Simulation summary

m-hafnium oxide, Rh replacing Hf (Rh_{Hf}) by DD-RSH-CAM => PL band width W(300 K) for electron capture by the 0 state 0.64 eV
Hf5CuSb3 (P63/mcm), r2SCAN structure by r2SCAN + Boltzmann transport with a constant mean free path (remark: this method missed its lab check; so anisotropic that a polycrystal's value can lie far from the mean) => low-field ordinary Hall constant at 295 K for a field applied along the a direction (positive if hole-like) 3.95 ×10⁻¹⁰ m³/C, ordinary weak-field Hall coefficient at 295 K with the field along the c axis (negative for electron-like carriers) -22.2 ×10⁻¹⁰ m³/C, low-field ordinary Hall constant at 295 K, averaged over field directions (positive if hole-like) -4.77 ×10⁻¹⁰ m³/C
SiO2 glass with six Si atoms per OH group (represented by Si36O75H6), one CO2 molecule, at one supercell's bottleneck, ringed by 9 Si and 9 O atoms and centred 1.22 Å from the nearest atom of the empty host, with a closest C–O contact of 2.44 Å by r2SCAN+rVV10 (remark: the glass is a bond-switching model; a lower path may be missing) => distance covered in the barrier-crossing hop 3.0 Å, maximum displacement of any glass atom between the initial and final states of the hop 1.9 Å, diffusion barrier of that individual hop from its less stable site, with coarser settings 0.30 eV, hopping barrier for that one jump from its deeper minimum, using coarser settings 0.84 eV
gas-phase reaction Ru(thd)2(CO)2 + H2 → RuH(thd)(CO)2 + Hthd, thd: 2,2,6,6-tetramethyl-3,5-heptanedionato by ωB97M-V//PBE0-D3(BJ) (remark: not checked against measurements; oxidative addition wasn't searched) => H_TS − ΣH(separated reactants) at 298 K, one step 154.2 kJ mol⁻¹, Gibbs free energy of activation at 298 K and 1 bar (one step, relative to separated reactants) 185 kJ mol⁻¹, Gibbs free energy of activation at 500 K and 1 bar (one step, relative to separated reactants) 207 kJ mol⁻¹, Gibbs free energy of activation at 700 K and 1 bar (one step, relative to separated reactants) 229 kJ mol⁻¹
amorphous Si3N4 with 4.3×10¹⁴ cm⁻² NH2 and 4.3×10¹⁴ cm⁻² NH, reaction N-H* + Hf(NO3)4 → N-Hf(NO3)3* + HNO3 at a full inhibitor layer of acetic acid (bound by AcOH + NH2* → C2H3O2* + NH3; 4.3 per nm²), A = 1.16 nm² per cell by ωB97M-V//r2SCAN+rVV10 (remark: not checked against measurements; from a constrained structure, not a true saddle; its edge-sharing tetrahedra may be unusually reactive; one patch of a glass that a learned potential made; the slab has a lower form) => E_TS relative to the separated reactants 0.24 eV, ΔE‡ (from the adsorbed state) 1.62 eV, ΔE_TS, inhibited minus uninhibited surface, each at its best site 1.03 eV
Si(100)-(2×1), with one Br on each dimer atom, one impact of a neutral 15 eV Ar atom, incident along the normal, on a line that passes 0.93 Å from Br 2.1 Å above the top and 0.70 Å from Si at the top, slab at 0 K, depths below the host's highest atom, negative above it by r2SCAN molecular dynamics (remark: one trajectory, not a mean) => r(projectile–nearest atom) at t = 1.3 fs 3.85 Å, r(projectile–nearest atom) at t = 8.9 fs 3.23 Å, r(projectile–nearest atom) at t = 16.6 fs 2.62 Å, r(projectile–nearest atom) at t = 24.8 fs 2.06 Å, r(projectile–nearest atom) at t = 33.1 fs 1.86 Å, r(projectile–nearest atom) at t = 37.8 fs 2.00 Å
Ge-doped GaN (P63mc, 6.25% of Ga sites substituted, 2.7×10²¹ cm⁻³), neutral dopants in a periodic supercell, undoped r2SCAN lattice parameters, without SOC by TASK on r2SCAN geometries (remark: not checked against measurements) => rigid-band E_F − E_CBM of the pure host at equal electron concentration 1.897 eV, rigid-band density of states at the Fermi level of the undoped host at the same electron concentration 3.5e+21 per eV per cm³
InP (F-43m) with Te on 3.12% of the P sites (6.1×10²⁰ cm⁻³), periodic array of neutral dopants, at the undoped r2SCAN+rVV10 lattice, no spin-orbit coupling by HSE06 on r2SCAN geometries (remark: not checked against measurements) => rigid-band E_F − E_CBM of the pure host at equal electron concentration 0.979 eV, rigid-band density of states at the Fermi level of the undoped host at the same electron concentration 3.7e+21 per eV per cm³
the reaction SiH3I* → SiH2I* + H* on Si-terminated C49-TiSi2(021) (axes a < c < b) by harmonic transition-state theory on RPBE//rev-vdW-DF2 (remark: it probably has a faster way to split; further bonds break past the saddle) => log10(k_rev/s⁻¹) at 300 °C, per site at unit coverages 3.3, log₁₀ of the surface reaction probability per collision from the gas phase at 300 °C -7.7
alpha-gallium oxide, Hf replacing Ga (Hf_{Ga}), q = +1 by DFT (PBEsol) => d_Hf–O (3 nearest O) 2.00 Å, Hf–O bond-stretching force constant (3 nearest O neighbours) 12.0 eV/Å², 4th to 6th shortest Hf–O interatomic distance 2.13 Å, radial spring constant between hafnium and the 4th to 6th closest oxygen atoms 4.9 eV/Å²
an isolated pair of neutral F and Pb atoms, lowest electronic state found, positive if the Pb end is positive by scalar-relativistic r2SCAN => dipole moment at a separation of 1.2 Å -3.33 D, dipole moment at a separation of 1.3 Å -2.31 D, dipole moment at a separation of 1.4 Å -1.43 D, dipole moment at a separation of 1.5 Å -0.62 D, dipole moment at a separation of 1.6 Å 0.15 D, dipole moment at a separation of 1.8 Å 1.62 D
Si(001)-(2×1):H with one Ga atom immediately below the reaction site, which is itself not part of the H coverage, reaction B2H6(g) → BH3* + BH3(g) (dissociative adsorption) at the two atoms of one dimer (bare Si and bare Si), A = 2.36 nm² per surface cell by RPBE//r2SCAN+rVV10 (remark: not checked against measurements) => pre-reaction adsorption energy, negative when bound 0.20 eV, energy change on going from the separated reactants to the separated products 1.29 eV, reaction energy at the most stable site found, from separated reactants to separated products 0.59 eV
adlayer of acac on Ni/Si-terminated NiSi(010) (axes b < a < c), 1.73 nm² cell, acac: acetylacetonate by RPBE//rev-vdW-DF2 (remark: not checked against measurements; a forced packing, past saturation) => E_f/adsorbate (mean) at 4.0 per nm², gas references CH4, H2O and H2 6.50 eV, E_f/adsorbate (mean) at 4.6 per nm², gas references CH4, H2O and H2 6.94 eV
dissociative electron ionisation of an isolated MoO2Cl2 molecule into MoOCl2⁺, atomic oxygen and 2 outgoing electrons by B2GP-PLYP-D3(BJ)//ωB97X-D3(BJ) (remark: not checked against measurements) => 0 K thermochemical threshold energy 15.42 eV
clean Ge(001) 2×1, reaction Si3H8(g) → SiH(SiH3)2* + H* (dissociative adsorption) at neighbouring atoms of two dimers in one row (bare Ge and bare Ge), A = 2.56 nm² per surface cell by HSE06-D3(BJ)//r2SCAN+rVV10 (remark: r2SCAN+rVV10 missed its lab check on barriers) => transition-state energy relative to the adsorbed state 0.82 eV, E_TS relative to separated reactants -0.25 eV, reverse activation energy 1.69 eV, overall reaction barrier, maximum energy rise from any state to a subsequent state 0.82 eV
zinc-blende GeSi (F-43m), Ca on Si's site, ordered model, charge -2, Ca relaxed off the site, no free-carrier scattering by HSE06 (partly with r2SCAN force constants) + T-matrix and Boltzmann transport (remark: the same calculation in r2SCAN missed its lab check on dopants that give free carriers; rough, as it's largely extrapolated to long waves; from a small supercell, whose images affect the defect strongly; the real, disordered material conducts heat much less well) => κ_lat(300 K) at a defect concentration of 1×10²¹ cm⁻³ 11.7 W m⁻¹ K⁻¹